First-principles data

PBEsol ΔSCF on r²SCAN geometries run on a-Al2O3 between two W(110) contacts (6.2 extra O/nm²), W atom (bonded to 1 H at 1.76 Å and 10 W at 2.62 to 3.21 Å; bonded to the added H; in the electrode's outer plane) at H on O's site (1.5 Å into the amorphous Al2O3 from the electrode's outer plane) in a stack (remark: atoms' shifts narrowly missed their lab check; one small model of the interface; the stack has a lower, rebuilt form; includes a wider rearrangement of the stack; atoms move off their sites) finished: ΔBE (W 4f, same atom, with defect minus without) = -0.46 eV, initial-state contribution to the W 4f core-level shift relative to the same atom without the defect = -0.52 eV, W 4f ΔBE, final-state part (with defect minus without, same atom) = 0.06 eV
PBEsol ΔSCF on r²SCAN geometries run on 2H-tungsten disulphide, niobium–hydrogen defect pair (Nb_{W}–H_{i}), 2H polytype, at the measured lattice, charge 0, atom: W with 1 H at 1.84 Å and 6 S at 2.39 to 2.44 Å, 1.8 Å from the defect (remark: such values missed their lab check, which had only other elements) finished: W 4f XPS chemical shift relative to the defect-free host = 0.32 eV